Calculated properties

compound	symmetry	case	method	remark	result
HfO₂/SiO₂/Si(001)	-	O atom (bonded to 4 Hf at 2.10 to 2.50 Å; 5.2 Å from the defect's centre; 3.1 Å into the amorphous HfO2 from the SiO2/HfO2 interface nearest the channel's upper face) at an O vacancy (charge 0; 4.5 Å into the amorphous HfO2 from the SiO2/HfO2 interface nearest the channel's upper face) in a stack	PBEsol ΔSCF on HSE06 geometries	atoms' shifts narrowly missed their lab check; one small model of the interface; without the defect, a final state kept from drawing electrons into an empty level; a final state kept from drawing electrons into an empty level	core-level O 1s binding-energy shift (relative to the same atom without the defect) 0.04 eV; initial-state part of the O 1s shift (relative to the same atom without the defect) 0.04 eV; final-state (screening) part of the O 1s shift (relative to the same atom without the defect) 0.00 eV
MgO	Fm-3m, #225	Pb_{Mg} defect, charge 0, atom: Mg with 6 O at 1.95 to 2.13 Å, 4.3 Å from the defect	r²SCAN	-	Bader charge of Mg (ground state) 1.66 e; change in the Bader charge of Mg (from the perfect crystal) -0.01 e
GaP (F-43m) with Ge on 6.25% of the Ga sites (1.5×10²¹ cm⁻³)	-	periodic array of neutral dopants, at the undoped r2SCAN lattice, no spin-orbit coupling	HSE06 on r²SCAN geometries	not checked against measurements; its carriers are neither clearly free nor bound	shift of the valence band edge on doping (aligned at the host's cores) -0.069 eV; spectral weight kept by the valence band edge 99 %; share of the valence band edge on Ge 1.0 %
the reaction HCOOH* → CHOH* + O* on Ir(211) precovered with 9.1 CO per nm²	-	1.09 nm² cell	RPBE//rev-vdW-DF2	the barrier may be too high, as the path starts above the reactants' lowest state	reverse activation barrier from the separately adsorbed products 0.28 eV; energy of the transition state relative to the gas-phase reactant 2.31 eV; energy of the transition state less that on the clean surface, both relative to the gas 1.91 eV
amorphous Al2O3 with 7.2 OH per nm²	-	Ta atom (in C16H41N4Ta; bonded to 4 N, and to O of the surface) of reacted Ta(NtBu)(NEt2)3 (turned into C16H41N4Ta (with H2 from the slab, on O)), coverage 0.45 per nm²	r²SCAN on r²SCAN+rVV10 geometries	one small patch, and a learned potential made the glass; the surface is metastable, as it has a lower form; other products may be lower	Bader charge of Ta (ground state) 2.50 e; Bader charge of Ta (with the core hole, counting its charge) 2.28 e; adsorbate's gain of Bader electrons with the core hole (which overstates the charge transfer) 0.22
wurtzite GaN with Be on 4.17% of the cation sites and Zr on 4.17% of the cation sites	-	stress-free, one quasi-random Ga44Be2Zr2N48 cell	HSE06 on r²SCAN+rVV10 geometries	this method missed its lab check	calculated band gap (counting any defect levels) 3.31 eV
clean Mo(110)	-	band of the antisymmetric stretch of H bonded to Mo and Si (mixed with the symmetric stretch of H bonded to Mo and Si; the lower in wavenumber of 2 such; one mode per cell) at the reacting site before the step SiH2Cl* → SiH2* + Cl* (earlier: SiH2Cl2 dissociates at its bond to Cl), 1.1 nm² cell	PBEsol	such values missed their lab check in r2SCAN+rVV10	harmonic wavenumber 970 cm-1
low-cristobalite SiO₂(101) carrying 4.9 single silanol (≡Si–OH) sites per nm²	-	etch step (*O)2SiCl2 + HCl(g) + H2O(g) → (*O)SiCl3 + *OH + H2O(g) (HCl breaking the Si-O back bond, with H2O as the proton's relay; once the site has reacted with 1 HCl), 1.63 nm² cell	r²SCAN+rVV10	not checked against measurements; a better way to the gas may need less	desorption energy of the gaseous product 0.62 eV
antipolar Pbca ZrO₂:Al (Al on 12.5% of cation sites, compensating O vacancies on 3.12% of O sites), adjacent cation planes normal to b of the polar phase filled with dopant in turn	-	stress-free, Zr28Al4O62 cell	r²SCAN+rVV10	-	mean Bader charge of Al 2.59 e; mean Bader charge of Zr 2.68 e; mean Bader charge of O -1.38 e
bare GaN(10-10)	-	C atom (bonded to 3 H and C; one of 2 alike) of intact adsorbed iPrOH, coverage 1.01 per nm²	r²SCAN ΔSCF on r²SCAN+rVV10 geometries	not checked against measurements; at best metastable, as a reacted form is lower	core-level C 1s binding-energy shift (relative to C bonded to 3 H and C in gaseous iPrOH, a mean over 2 such atoms) -0.65 eV; initial-state part of the C 1s shift (relative to C bonded to 3 H and C in gaseous iPrOH, a mean over 2 such atoms) 0.68 eV; final-state (screening) part of the C 1s shift (relative to C bonded to 3 H and C in gaseous iPrOH, a mean over 2 such atoms) -1.33 eV
amorphous In-Ga-Zn oxide (In:Ga:Zn = 3:2:1)	-	O atom (bonded to 3 In and 1 Ga; 2.71 Å from the defect) at an O vacancy holding one H (charge +1; as H on metal; the missing O was bonded to 2 In and 1 Ga; nearest metals In at 1.9 Å, In at 2.1 Å, Ga at 2.7 Å, Ga at 3.1 Å and Ga at 3.4 Å)	LAK on r²SCAN geometries	such values missed their lab check; a learned potential made the glass; the sign means little, as η is near 1	quadrupole coupling C_Q of ¹⁷O -1.13 MHz
gas-phase reaction Hf(MeCp)2(CH3)2 + SiH(NH2)3 → HfH(MeCp)(CH3)2 + Si(NH2)3(cyclo[C(CH3)CHCHCHCH])	-	second reactant: a molecular model of a hydride on nitride; surface modeled: silicon nitride	ωB97X-D3(BJ)	-	Si-H distance (reacting bond in the second reactant) 1.49 Å; Si-H Mayer bond order (reacting bond in the second reactant) 0.95; Hirshfeld charge on the Si in the second reactant 0.42 e
GaF₃(01-12) with a single extra GaF₃ formula unit	-	reaction Ga* + 3 F* + NH3(g) → GaF3(NH3)(g) at the added Ga atom (originally bonded to 6 F), 2.01 nm² cell	HSE06-D3(BJ)//r²SCAN+rVV10	not checked against measurements	overall reaction energy per atom removed 0.83 eV
B4 ZnO	-	Li_{Zn}-Si_{Zn} pair, charge +1, Cs symmetry, local vibrational mode: the 3rd highest of 8 found about its light atoms	r²SCAN	its lab check passed, but had no case like this; further local modes may be missing	harmonic wavenumber 816 cm-1; harmonic wavenumber (³⁰Si in place of ²⁸Si at the defect's Si) 804 cm-1
amorphous Ga-Zn oxide (Ga:Zn = 2:1)	-	O atom (bonded to 3 Ga; 3.03 Å from the defect) at an O vacancy with one H 3.5 Å away (charge -1; as H on metal; the missing O was bonded to 2 Ga and 1 Zn; the metals nearest to the vacant site are Ga at 1.3 Å, Ga at 1.8 Å, Zn at 2.1 Å, Ga at 3.2 Å and Ga at 3.5 Å)	LAK on r²SCAN geometries	such values missed their lab check; a learned potential made the glass; metals trap two of the electrons	quadrupole coupling C_Q of ¹⁷O 4.08 MHz
zinc-blende GaP	F-43m	N on P's site next to a vacancy of Ga, charge -3, C3v symmetry, local vibrational mode: the 2nd highest of 2, in a phonon gap	RPBE at r²SCAN's lattice	its lab check passed, but had no case like this	harmonic wavenumber (64-site cell, one k-point) 294 cm-1